At the r²SCAN+U level, orthorhombic V₂Mn₂O₇ (space group Fdd2) shows a density of 3.71 g/cm³ and an energy above competing phases of 22 meV/atom. Experimentally, V2Mn2O7 (thortveitite type, C2/m) has a density of 3.79 g/cm³ (pycnometry).

At the r²SCAN+rVV10 level, monoclinic Au₂SbO₃ (space group P2₁/c) shows a density of 11.49 g/cm³, an energy above competing phases of 48 meV/atom, a cohesive energy of 4.01 eV/atom and a states at Fermi level of 0.14 per eV per atom.

According to r²SCAN+rVV10, NiSi2Se5F (space group Pc) has a density of 4.16 g/cm³, an energy above competing phases of 74 meV/atom and a cohesive energy of 4.01 eV/atom.

According to r²SCAN+rVV10, monoclinic SnIn₂O₄ (space group C2/c) has a density of 6.48 g/cm³, an energy above competing phases of 48 meV/atom and a cohesive energy of 4.61 eV/atom.

According to DFT-r2SCAN, Ba3FeTiN4 (space group C2/c) has a density of 5.34 g/cm³, an energy above competing phases of -17 meV/atom and a cohesive energy of 4.93 eV/atom.

According to DFT-r2SCAN, MgCuAl4 (space group Cmcm) has a density of 3.24 g/cm³, an energy above competing phases of 49 meV/atom, a cohesive energy of 3.41 eV/atom and a states at Fermi level of 0.31 per eV per atom.

According to DFT-r2SCAN, trigonal Ni₃Fe₂MgSb₃ (space group P3m1) has a density of 7.33 g/cm³, an energy above competing phases of 62 meV/atom, a cohesive energy of 3.82 eV/atom and a states at Fermi level of 0.27 per eV per atom.

At the r²SCAN+rVV10 level, monoclinic WHf₂O₇ (space group P2₁/c) shows a density of 8.89 g/cm³, an energy above competing phases of 58 meV/atom and a cohesive energy of 7.36 eV/atom.

At the r²SCAN+rVV10 level, BaY2TiO6 (space group Pnma) shows a density of 5.04 g/cm³, an energy above competing phases of 66 meV/atom and a cohesive energy of 6.93 eV/atom.

At the DFT-r2SCAN level, orthorhombic CuPtTa (space group Imm2) shows a density of 16.46 g/cm³, an energy above competing phases of 29 meV/atom, a cohesive energy of 6.28 eV/atom and a states at Fermi level of 0.41 per eV per atom.

According to DFT-PBEsol, B2 ZnTi (space group Pm3̄m) has a density of 6.32 g/cm³, an energy above competing phases of -8 meV/atom and a states at Fermi level of 0.22 per eV per atom.

According to DFT-r2SCAN, orthorhombic GaScO₂ (space group Cmcm) has a density of 4.55 g/cm³, an energy above competing phases of 260 meV/atom, a cohesive energy of 5.73 eV/atom and a states at Fermi level of 0.10 per eV per atom.